r2SCAN50 predicts that Cs2AgCuTe2 (P-6m2) has a computed direct band gap of 3.681 eV.
DFT-HSE06 gives Ag4Cl2IBr (I-4) a conduction-band effective mass of 0.29 m₀.
HSE12s gives CsCuAs (C2/m) (biaxially strained by -0.5% in the (100) plane) a computed VBM–CBM gap of 0.00 eV.
DFT-r2SCAN gives Ga$_{3}$Te$_{4}$ (C2/m) (remark: doubtful: it includes the strain energy of another functional's geometry) a heat of formation of -0.23 eV atom⁻¹.
revTPSS predicts that MgHfYAg (P4mm) (on the lattice of MgHfZrAg) has a 589 nm reflectivity of 62.87 %, a refractive index at a wavelength of 589 nm of 2.736, an extinction coefficient κ (λ = 589 nm) of 3.939, a refractive index at a wavelength of 193 nm of 1.077 and an extinction coefficient κ (λ = 193 nm) of 1.779.
PET-OMat-S (machine-learned potential) predicts that Na$_{2}$PbI$_{4}$ (Imma) (Imma configuration, 62% heteroatomic pairs) has a heat of formation of -1.08 eV atom⁻¹.
DFT-HSE06 gives In2CoAu3Sn3 (P3m1) (on the lattice of In2AgAu3Sn3) a computed VBM–CBM gap of 0.00 eV.
r2SCAN+D3(BJ) predicts that WMo$_{3}$S$_{6}$Se$_{2}$ (Imm2) (sheared by +3.6% between the [001] and [100] axes) has a conduction-band effective mass of 0.62 m₀.
DFT-PBEsol gives CoPt$_{2}$Pd (P4/mmm) a magnetic moment of 0.71 μ_B/atom.
Measurements on BrI (Cmc21) find a formation enthalpy of -2.5 kcal/mol (from solid iodine and liquid bromine, calorimetry). RPA@r2SCAN predicts that BrI (P6$_{3}$/mmc) (remark: doubtful: it includes the strain energy of another functional's geometry) has a heat of formation of 0.36 eV atom⁻¹.
AM05 predicts that Fe7Pt2Ni5 (P4/mmm) (remark: doubtful: it includes the strain energy of another functional's geometry) has a heat of formation of -0.06 eV atom⁻¹.
DFT-r2SCAN predicts that CaMgMo$_{2}$N$_{6}$ (P1) (biaxially strained by -2% in the (010) plane) has a longest Ca bond length in the first coordination shell of 2.671 Å and a strain perpendicular to the (010) plane of 1.768 %.